Computed values

With rev-vdW-DF2, we obtain for inward F diffusion at Al-terminated θ-CuAl₂(001) (F areal density 1.4 nm⁻², from the energetically preferred site in the top 2.15 Å to that 2.15–5 Å below the surface) (remark: not checked against measurements) a zero-point-exclusive overall barrier height of 0.53 eV, a ZPE correction to Ea of -0.02 eV and a kinetic prefactor (300 °C) of 5.5e+12 s⁻¹.
Calculations on S penetration into Nb(110) (S areal density 1.6 nm⁻², from the energetically preferred site in the top 2.15 Å to that 2.15–4.3 Å below the surface) with BEEF-vdW on rescaled rev-vdW-DF2 geometries (remark: not checked against measurements; a host atom moved far off its site) yield a zero-point-exclusive overall barrier height of 1.85 eV.
Calculations on outward C diffusion at the Al-terminated (110) facet of γ-TiAl (indices of the four-atom cell, 1.5 C atoms/nm², from its most stable site 2.15 to 5 Å deep to that up to 2.15 Å deep) with BEEF-vdW on rescaled rev-vdW-DF2 geometries (remark: not checked against measurements; a whole plane shifted sideways, so it may depend on the slab's size) yield a zero-point-exclusive overall barrier height of 2.29 eV.
With r2SCAN+rVV10 on rescaled rev-vdW-DF2 geometries, we obtain for H in-diffusion at hexagonal MoSi₂(101̄1) with Si termination (1.4 H/nm², most stable surface site → most stable subsurface site within the top 2.15 Å) (remark: not checked against measurements) a zero-point-exclusive overall barrier height of 1.20 eV.
Calculations on the reaction N-SiHCl2* + H → N-SiCl2* + H2 (hydrogen abstraction by a radical; following N-H* + SiHCl3 → N-SiHCl2* + HCl; the grafted Si is bonded to one NH of the surface) on β-Si₃N₄(0001) surface with 6.0 NH₂/nm² and 6.0 NH/nm² (calculated in a cell of 1.50 square nanometers) with RPBE//r2SCAN+rVV10 (remark: not checked against measurements; no saddle was found) yield an overall barrier height including desorption, max(Ej − Ei) over all states i and later states j of 0.11 eV.
With r2SCAN+rVV10, we obtain for the etch step *Ru + *OH + HF(g) → *Ru-F + H2O(g) (HF turning OH into H2O; once the site has reacted with 1 HF) on pristine RuO₂(110) surface (simulation cell with a 1.18 nm² cross-section parallel to the surface) (remark: not checked against measurements; a better way to the gas may need less; no saddle was found; r2SCAN+rVV10's magnetism here may be an artefact; the barrier from the intact adsorbed state is unknown) a highest overall barrier between any state and a later state, with the desorption step counted of 2.41 eV.
Calculations on the ligand transfer F* + SiCl2(CH3)2 → Cl* + SiFCl(CH3)2, which hands Cl to a top Sc atom (originally bonded to 6 F) on sixfold-coordinated site on ScF₃(100) (simulation cell with a 1.62 nm² cross-section parallel to the surface) with ωB97M-V//r2SCAN+rVV10 (remark: r2SCAN+rVV10 missed its lab check on barriers; a lower path may exist; a more strongly bound state lies off this path; other bonds change too; the barrier may be largely the molecule's release from another site; the saddle covers only part of the step) yield a highest overall barrier between any state and a later state, with the desorption step counted of 1.03 eV.
With rev-vdW-DF2, we obtain for diffusion of subsurface B toward the stepped Ir(211) surface (1.4 B atoms/nm², from the lowest-energy site at a depth of 2.15–4.3 Å to the lowest-energy site within 2.15 Å below the surface) (remark: not checked against measurements) a zero-point-exclusive overall barrier height of 1.72 eV, a ZPE correction to Ea of -0.05 eV and a kinetic prefactor (300 °C) of 1.1e+13 s⁻¹.
With r2SCAN+rVV10 on rescaled rev-vdW-DF2 geometries, we obtain for inward diffusion of F at the Ni/Si-terminated NiSi(111) surface (axes b < a < c, the most weakly bound atom of an adsorbed layer of 5.2 F atoms/nm² (4 per cell), with the others left on the surface, from its most stable site on the surface to that up to 2.15 Å deep) (remark: not checked against measurements; a whole plane shifted sideways, so it may depend on the slab's size; the saddle leads to a state with another adatom moved) a zero-point-exclusive overall barrier height of 4.47 eV.
Calculations on inward diffusion of F at the Si-terminated IrSi(011) surface (axes b < a < c, the most weakly bound atom of an adsorbed layer of 5.1 F atoms/nm² (4 per cell), with the others left on the surface, from its most stable site up to 2.15 Å deep to that 2.15 to 4.3 Å deep) with BEEF-vdW on rescaled rev-vdW-DF2 geometries (remark: not checked against measurements; a host atom moved far off its site; a whole plane shifted sideways, so it may depend on the slab's size) yield a zero-point-exclusive overall barrier height of 1.60 eV.
With ωB97M-V//r2SCAN+rVV10, we obtain for the ligand transfer F* + SiBr4 → Br* + SiFBr3, which hands Br to a top Zn atom (originally bonded to 5 F) on ZnF2(110) (1.65 nm² cell) (remark: r2SCAN+rVV10 missed its lab check on barriers; a more strongly bound state lies off this path) a highest overall barrier between any state and a later state, with the desorption step counted of 0.63 eV.
With rev-vdW-DF2//r2SCAN+rVV10, we obtain for the etch step *In + *OH + HCl(g) → *In-Cl + H2O(g) (HCl turning OH into H2O, with its Cl going to In; once the site has reacted with 1 HCl) on bare amorphous InGaZnO4 (1.16 nm² cell) (remark: not checked against measurements; a higher saddle may lie on the way; one patch of a glass that a learned potential made; other bonds change too; the path doesn't form the gaseous product; the reference surface relaxed to a lower form) a highest overall barrier between any state and a later state, with the desorption step counted of 1.14 eV.
With r2SCAN+rVV10 on rescaled rev-vdW-DF2 geometries, we obtain for inward diffusion of O at the Si/Ti-terminated TiSi(210) surface (axes b < c < a, the most weakly bound atom of an adsorbed layer of 5.1 O atoms/nm² (5 per cell), with the others left on the surface, from its most stable site on the surface to that up to 2.15 Å deep) (remark: not checked against measurements; the saddle leads to a state with a displaced host atom) a zero-point-exclusive overall barrier height of 1.94 eV.
Calculations on the ligand transfer F* + SiHCl(CH3)2 → Cl* + SiHF(CH3)2, which hands Cl to a top Ga atom (originally bonded to 3 N and 3 F) on GaN(0001), with three F for every four top Ga atoms (1.40 nm² cell) with RPBE//r2SCAN+rVV10 (remark: r2SCAN+rVV10 missed its lab check on barriers; a barrierless path may exist; a higher saddle may lie on the way; a more strongly bound state lies off this path; other bonds change too; the polar slab has an unscreened field) yield a highest overall barrier between any state and a later state, with the desorption step counted of 0.90 eV.
With r2SCAN+rVV10 on rescaled rev-vdW-DF2 geometries, we obtain for outdiffusion of atomic boron at the aluminum/ruthenium-terminated RuAl(110) surface (absorbed B (up to 2.15 Å deep) to adsorbed, each in its lowest-energy site, 1.3 atoms/nm²) (remark: not checked against measurements; the slab may have a lower magnetic state) a zero-point-exclusive overall barrier height of 0.30 eV.
With RPBE on rescaled rev-vdW-DF2 geometries, we obtain for out-diffusion of C at the ε-TaN(101̄1) surface terminated by N (absorbed C (up to 2.15 Å deep) to adsorbed, each in its lowest-energy site, 1.2 atoms/nm²) (remark: not checked against measurements; a host atom moved far off its site; metastable, as a structure with a displaced host atom lies lower) a zero-point-exclusive overall barrier height of 1.17 eV.